First-principles data

Within DFT-HSE06, SrCaCuS3 (space group Cmcm) is found to have a calculated bandgap of 0.4 eV. Ba3InRhO6 (space group R-3c) was studied in DFT-r2SCAN, where its bulk modulus equals 111 GPa. orthorhombic ZnCs2SiO4 (space group Cmc21) was studied in r2SCAN shifted to the HSE06 gap, where its real part of the refractive index for E ∥ a at 589 nm equals 1.71, its refractive index along the b axis at 589 nm equals 1.70 and its refractive index for 589 nm light polarised parallel to the c-axis equals 1.71. Within r2SCAN+rVV10 shifted to the HSE06 gap, trigonal MgSe2O6F2 (space group P-3) is found to have a direct absorption edge (α = 1 μm⁻¹) of 6.19 eV, a calculated offset of the absorption onset above the band gap of 0.28 eV, a direct absorption edge (α = 10 μm⁻¹) of 6.81 eV, a coefficient of direct absorption for 589 nm light of 0.00 per μm and a photovoltaic efficiency limit of a 0.5 μm film from direct optical transitions of 0.0 %. Within DFT-r2SCAN, orthorhombic Zn2PdSrGe (space group Imm2) is found to have a plasma energy of 4.83 eV, a √⟨v_F²⟩ of 6.69 ×10⁵ m/s, a resistivity–mean free path product (ρλ) of 15.7 ×10⁻¹⁶ Ω m², a minimum plasma energy ħω_p of 4.36 eV, a plasma frequency along the direction where it is highest of 5.18 eV and a ρ_0λ along the best axis of 14.1 ×10⁻¹⁶ Ω m². monoclinic ZrMnTe3 (space group P21/m) was studied in r2SCAN+rVV10, where its ⟨V_Bader⟩(Mn) equals 13.9 Å3, its ⟨V_Bader⟩(Zr) equals 15.4 Å3 and its ⟨V_Bader⟩(Te) equals 34.8 Å3. monoclinic SnHfSi2O7 (space group C2) was studied in r2SCAN shifted to the HSE06 gap, where its direct absorption edge (α = 1 μm⁻¹) equals 4.18 eV, its calculated offset of the absorption onset above the band gap equals 0.02 eV, its direct absorption edge (α = 10 μm⁻¹) equals 4.68 eV, its coefficient of direct absorption for 589 nm light equals 0.00 per μm and its photovoltaic efficiency limit of a 0.5 μm film from direct optical transitions equals 0.0 %. Within DFT-r2SCAN, trigonal IrZnF6 (space group P-31c) is found to have a density of states effective mass for electrons of 33 m_0, a N_c at 300 K of 4.7e+21 cm^-3, an E(next same-spin CB) − E(lowest CB) of 2.20 eV, an effective mass (holes) of 19 m_0, a m_h* (DOS) of 22 m_0 and an effective density of states for holes at T = 300 K of 2.7e+21 cm^-3. Within DFT-r2SCAN, cubic Rh3Ti5 (space group Im-3m) is found to have a plasma energy of 3.60 eV, a √⟨v_F²⟩ of 2.48 ×10⁵ m/s and a resistivity–mean free path product (ρλ) of 10.7 ×10⁻¹⁶ Ω m². cubic SnMg23Ce6 (space group Fm-3m) was studied in DFT-r2SCAN, where its 450 nm reflectance equals 61 %, its 550 nm reflectance equals 60 %, its 633 nm reflectance equals 59 % and its 650 nm reflectance equals 60 %. MoPt2-type Ni2Cr (space group Immm) was studied in DFT-r2SCAN, where its net magnetic moment μ equals 0.0 μB/atom. orthorhombic PtEr2 (space group Pnma) was studied in DFT-r2SCAN, where its plasma energy equals 2.57 eV, its √⟨v_F²⟩ equals 2.67 ×10⁵ m/s, its resistivity–mean free path product (ρλ) equals 21.4 ×10⁻¹⁶ Ω m², its minimum plasma energy ħω_p equals 1.83 eV, its plasma frequency along the direction where it is highest equals 3.15 eV and its ρ_0λ along the best axis equals 14.2 ×10⁻¹⁶ Ω m².